Computed values

At the HSE06 on r²SCAN geometries level, an H atom (neighbours Ga at 1.66 Å (which has 3 O), Ga at 1.75 Å (3 O); nearest O at 2.68 and 2.69 Å; H at 2.26 Å) at an O vacancy holding two H (charge 0; as two H on metals; the missing O was bonded to 3 Ga; nearest metals Ga at 1.8 Å, Ga at 1.9 Å, Ga at 2.0 Å, Ga at 2.8 Å and Ga at 3.2 Å) in Ga2O3 in the amorphous phase (remark: such values missed their lab check, which had only other elements; a learned potential made the glass) shows a ²H NMR quadrupolar coupling parameter C_Q of 0.081 MHz and a ηQ of 0.20.
At the PBEsol ΔSCF on r²SCAN+rVV10 geometries level, a surface Ge atom (bonded to 3 Si, and to Hf of the adsorbate; 0.3 Å below the adsorbate-free surface's top heavy atom) beside intact adsorbed Hf(NMe2)4 on p(2×2) asymmetric-dimer phase of clean Si0.5Ge0.5(100) (coverage 0.82 per nm²) (remark: its lab check passed, but had no case like this; one random arrangement of the alloy; a 3p hole stands in for the 3d one; a bond of the surface opens) shows a binding energy Eb of the germanium 3d5/2 level with respect to the vacuum level of the surface without adsorbates (calibrated to one measured line) of 33.32 eV and a XPS chemical shift of Ge 3d5/2 from the substrate component of -0.61 eV.
At the r2SCAN meta-GGA level, Ni-site Ru at the (111) twin boundary in NiSi (MnP structure type) (substituting for Ni 2.5 Å from the boundary plane, one solute atom per 1.14 nm²) (remark: not checked against measurements) shows a solute binding energy relative to a substitutional site in bulk NiSi, negative if bound of 0.09 eV.
At the r2SCAN meta-GGA level, Be on B's site next to interstitial H in h-BN (P63/mmc) (at the measured lattice, charge 0, Cs symmetry, atom: the defect's H, with 1 N as neighbours) shows a maximum eigenvalue of the atom's 3×3 on-site Hessian block (all other atoms frozen) of 37.9 eV/Å², a middle eigenvalue of the on-site force-constant matrix with all other atoms held fixed of 4.27 eV/Å², a smallest eigenvalue of the on-site force-constant matrix with all other atoms held fixed of 2.75 eV/Å² and a harmonic zero-point energy difference (H minus D) of 90 meV.
According to r²SCAN+rVV10, a 6-atom Co cluster on the bare, p(2×2)-reconstructed Si(100) surface with buckled dimers (lowest form found, unreacted with the surface) (remark: this method missed its lab check; an atom lies within the surface; the intact adatom is only metastable; a larger cell may hold a lower, longer shape; rests on an intact structure that is metastable against reacting with the surface; its magnetic state differs between methods) has an island binding energy per atom with respect to well-separated adatoms (> 0 if bound) of 0.51 eV and an E_(N−1) + E1 − EN (adsorbed clusters and isolated adatom) of 0.78 eV.
At the r2SCAN meta-GGA level, an O atom (bonded to 2 In and 1 Ga at 1.94 to 2.09 Å) in amorphous indium gallium oxide with an atomic In:Ga ratio of 3:1 (defect-free, quenched sample 7) (remark: such values missed their lab check; a learned potential made the glass) shows a ¹⁷O C_Q of 5.16 MHz and a ηQ of 0.16.
According to B2GP-PLYP-D3(BJ)//ωB97X-D3(BJ), gaseous MoCl2(NCMe) (name: (acetonitrile)dichloromolybdenum) (remark: not checked against measurements; a ground state's spin is unsure; the ion may have a lower form) has an adiabatic electron affinity of 1.62 eV.
At the LAK on r²SCAN geometries level, a Zn atom (bonded to 4 O; 2.47 Å from the defect) at interstitial H (charge +1; as a hydroxyl; nearest metals Zn at 2.4 Å, Zn at 2.5 Å, Zn at 2.6 Å, Zn at 3.2 Å and Zn at 3.2 Å) in amorphous gallium zinc oxide with an atomic Ga:Zn ratio of 1:2 (remark: such values missed their lab check; a learned potential made the glass) shows a ⁶⁷Zn quadrupolar coupling constant C_Q of -11.1 MHz.